DFT results

Crystal; Symmetry; System; Theory; Remark; Result
Zn6S5Te; C2; -; r2SCAN+D3(BJ)-ATM; -; electron effective mass m* 0.19 m_e
AlCu3Ni (11-20) surface; No. 160; 9.1 Å thick layer; DFT (r2SCAN); -; magnetic moment per atom 0.09 Bohr magnetons per atom
AlCd2LiSe4; No. 82; point defect Pb_Al, 1/5 substitution; PBEsol+D3(BJ); doubtful: it includes the strain energy of another functional's geometry; ΔE_sub 2.30 eV
CsHSe (100) surface; No. 11; 9.5 Å thick layer; GW (G₀W₀@r2SCAN); doubtful; calculated band gap 5.40 eV
MoTi3V2; No. 65; -; r2SCAN+SOC; "not the ground state; doubtful: it includes the strain energy of another functional's geometry"; formation energy referenced to the Cmmm phases of V5Mo and Ti5Mo 98.69 meV atom⁻¹
AgHS; No. 39; freestanding sheet, 2-layer stack; HISS; -; electron effective mass m* 0.43 m_e
C2Hf3N5Nb4; No. 8; point defect V_Hf^{0} (site 2 of 3), 42-atom supercell, elemental reference states; hybrid DFT (HSE06); doubtful: it includes the strain energy of another functional's geometry; ΔE_f 3.32 eV
Ag2Al3Sr; No. 191; point defect Zn_Ag, 1/12 substitution; DFT (r2SCAN); doubtful; density of states N(E) averaged over approximately E_F ± 0.4 eV 0.244 states/eV per atom
PScSr; No. 129; -; DFT (r2SCAN); -; "cell length a 4.194 Å; c 9.770 Å; density 3.161 g cm⁻³; avg. NN distance r_NN 2.872 Å; minimum distance between any two atoms 2.673 Å"
Bi2HfPd9; No. 123; point defect Bi_i^{0}, 24-atom supercell, elemental reference states; SevenNet-l3i5 (machine-learned potential); doubtful: the cell, or its vacuum, may be too small for this result; ΔE_f 2.62 eV
AgBa2In2 (010) surface; No. 12; 10.4 Å thick layer; DFT (PBEsol); -; work function Φ 2.89 eV
Ti2Pt2Se5Te3; P3m1; neutral Se vacancy (site 4 of 5), 36-atom cell; r2SCAN+D3(BJ); -; "density of states N(E) averaged over approximately E_F ± 0.4 eV 0.471 states/eV per atom; electron spin polarization in an energy window around E_F 14.95 %; total spin moment m_s of the cell 0.557 μB; maximum local spin moment 0.207 μB"